Calculated properties

Q: What does DFT (PBEsol) give for tetragonal Ni6GeSi in P4/mmm?
A: The lattice parameter along the a axis is 3.494 Å, the length of lattice vector c is 6.989 Å, the volumetric mass density is 8.815 g/cc, the nearest-neighbor distance averaged over all atoms is 2.447 Å, the d_min(Ge–first shell) is 2.471 Å and the first-shell Ge bond distance (max.) is 2.502 Å.

Task: estimate the HSE06@PBE result for tetragonal WHfO5 in I4mm.
Answer: theoretical minimum direct band gap 3.296 eV

Task: estimate the PBE+D3(BJ) result for trigonal ReWSSe3 in P3m1 (at 4 GPa).
Answer: volumetric change -6.519 %

Task: estimate the AM05 result for cubic MoC.
Answer: mean atomic volume 10 Å³ per atom

Task: estimate the DFT (PBEsol) result for MgBe2N2 in P-3m1.
Answer: hole effective mass (harmonic mean over directions) 0.743 mₑ

Q: What does DFT (PBEsol) give for trigonal AuCu2Ag in P3m1?
A: The volumetric mass density is 12.47 g/cc, the nearest-neighbor distance averaged over all atoms is 2.585 Å, the lattice parameter along the a axis is 2.766 Å, the length of lattice vector c is 8.681 Å and the average Au-site bond length (12 nearest neighbors) is 2.789 Å.

Task: estimate the DFT (PBEsol) result for ZrVN2 in P-3m1 (remark: without LO-TO splitting).
Answer: highest-frequency Γ mode without LO–TO splitting 575 1/cm

Q: What does DFT (r2SCAN) give for tetragonal In2Ba in P4/nmm (-1.5% uniaxial strain along [110])?
A: The mean atomic volume is 34 Å³ per atom.

Q: What does DFT (PBE) give for tetragonal NbTiSr2O6 in P4/mmm (+0.75% biaxial strain in the (001) plane)?
A: The electronic DOS in a window of about ±0.2 eV centered on the Fermi energy is 0.208 states/eV per atom, the E_strain is 1.448 meV atom⁻¹ and the average in-plane stress (tensile positive) is 2.682 GPa.

Task: estimate the DFT (PBE) result for a sheet of YSbS3.
Answer: theoretical minimum direct band gap 1.885 eV

Q: What does DFT (PBE) give for orthorhombic NbOSe in Cmmm?
A: The theoretical VBM–CBM gap is 0.0 eV.

Q: What does DFT (PBE) give for TiWO5 in Pmc21?
A: The enthalpy of formation is -2.4 eV/atom.